DFT results

crystal  system  theory  remark  result
bare Ru(0001)  reaction [C4H9S]* + Ru(EtCp)2 → EtCp* + [C4H9S]Ru(EtCp) (Ru(EtCp)2 = bis(ethylcyclopentadienyl)ruthenium) at a full inhibitor layer of butanethiol (bound by BuSH → C4H9S* + ½ H2; 5.7 per nm²), 1.57 nm² cell, gas at 10 Pa  transition-state theory on r²SCAN+rVV10  not checked against measurements; from a constrained structure, not a true saddle; the final products' energy is unknown; with estimated vibrations  log10 of the site-normalised net rate (s⁻¹) at 150 °C, parallel reactions not considered -92.6; log10 of the site-normalised net rate (s⁻¹) at 250 °C, parallel reactions not considered -75.2; log10 of the site-normalised net rate (s⁻¹) at 350 °C, parallel reactions not considered -63.4
cyclo-CH₂CH₂CH₂CH₂CH₂CH₂ adsorption structure on Ir(111)  -  detailed balance with unit sticking on rev-vdW-DF2  this method missed its lab check on binding energies  desorption rate constant at 200 °C, log10(k/s⁻¹) 7.8; desorption rate constant at 300 °C, log10(k/s⁻¹) 9.1; desorption rate constant at 400 °C, log10(k/s⁻¹) 10.1